Simulation summary

At the HSE06 on r²SCAN geometries level, an O atom (bonded to 1 In, 1 Ga and 1 Zn at 1.82 to 2.14 Å) (the lower in coupling of 2 such) in amorphous 3:2:1 indium-gallium-zinc oxide (non-defective cell, melt-quench realization 6) (remark: such values missed their lab check; a learned potential made the glass) shows a ¹⁷O QCC (C_Q) of 4.68 MHz.
According to HSE06 on r²SCAN geometries, an O atom (neighbours Ga at 1.84 Å (which has 4 O), Ga at 1.85 Å (4 O), Ga at 2.11 Å (6 O); 3.77 Å from the defect) at an O vacancy (charge +2; the missing O was bonded to 3 Ga; nearest metals Ga at 1.6 Å, Ga at 2.5 Å, Ga at 2.7 Å, Ga at 3.2 Å and Ga at 3.3 Å) in Ga₂O₃ with an amorphous structure (remark: such values missed their lab check; a learned potential made the glass) has a ¹⁷O QCC (C_Q) of 5.78 MHz and an asymmetry parameter η of the electric field gradient tensor of 0.50.
According to HSE06 on r²SCAN geometries, an O atom (bonded to 1 Ga and 2 Zn at 1.82 to 1.94 Å) (the higher in coupling of 2 such) in non-crystalline Ga-Zn oxide of metal composition Ga:Zn = 1:1 (non-defective cell, melt-quench realization 5) (remark: such values missed their lab check; a learned potential made the glass) has a ¹⁷O QCC (C_Q) of 5.46 MHz.
At the HSE06 on r²SCAN geometries level, an O atom (bonded to 2 In and 2 Zn; 3.19 Å from the defect) at an O vacancy with one H 3.3 Å away (charge -1; as H on metal; the missing O was bonded to 3 In and 1 Zn; the metals nearest to the vacant site are In at 1.7 Å, In at 2.1 Å, In at 2.5 Å, In at 2.7 Å and Zn at 3.7 Å) in amorphous 3:1:2 indium-gallium-zinc oxide (remark: such values missed their lab check; a learned potential made the glass; it may ionize in a larger cell; metals trap two of the electrons, and in HSE06 such forms are almost never as stable as charge +1) shows a ¹⁷O QCC (C_Q) of -1.61 MHz.
At the r²SCAN level, an O atom (bonded to 2 Ga and 1 Zn; to 1 Ga and 2 Zn without the defect; 2.52 Å from the defect) at an O vacancy with one H 2.9 Å away (charge -1; as H on metal; the missing O was bonded to 1 Ga and 3 Zn; the metals nearest to the vacant site are Zn at 1.7 Å, Ga at 1.7 Å, Zn at 1.7 Å, Zn at 2.6 Å and Zn at 2.9 Å) in amorphous In-Ga-Zn oxide (In:Ga:Zn = 1:3:6) (remark: such values missed their lab check; a learned potential made the glass; metals trap two of the electrons, and in HSE06 such forms are almost never as stable as charge +1) shows a ¹⁷O QCC (C_Q) of 5.50 MHz and an asymmetry parameter η of the electric field gradient tensor of 0.26.
According to LAK on r²SCAN geometries, an O atom (bonded to 2 Ga and 1 Zn; 3.10 Å from the defect) at an O vacancy (charge 0; the missing O was bonded to 3 Ga; nearest metals Ga at 1.5 Å, Ga at 1.6 Å, Ga at 2.8 Å, Ga at 3.1 Å and Ga at 3.7 Å) in non-crystalline Ga-Zn oxide of metal composition Ga:Zn = 5:1 (remark: such values missed their lab check; a learned potential made the glass) has a ¹⁷O QCC (C_Q) of 4.22 MHz.
According to LAK on r²SCAN geometries, an O atom (bonded to 3 In and 1 Zn; 2.87 Å from the defect) at interstitial H (charge -1; as a hydroxyl; nearest metals Zn at 2.4 Å, In at 2.6 Å, In at 2.6 Å, In at 2.7 Å and In at 2.9 Å) in non-crystalline In-Zn oxide of metal composition In:Zn = 5:1 (remark: such values missed their lab check; a learned potential made the glass; metals trap two of the electrons, and in HSE06 such forms are almost never as stable as charge +1; includes a lasting rearrangement of the glass) has a ¹⁷O QCC (C_Q) of -1.38 MHz.
At the HSE06 on r²SCAN geometries level, an O atom (bonded to 4 Zn; 2.87 Å from the defect) at interstitial H (charge -1; as H on metal; nearest metals Zn at 1.6 Å, Zn at 1.7 Å, Zn at 2.7 Å, Zn at 2.9 Å and Zn at 3.0 Å) in non-crystalline Ga-Zn oxide of metal composition Ga:Zn = 1:5 (remark: such values missed their lab check; a learned potential made the glass; usually not the lowest form at this charge; includes a lasting rearrangement of the glass) shows a ¹⁷O QCC (C_Q) of -2.07 MHz.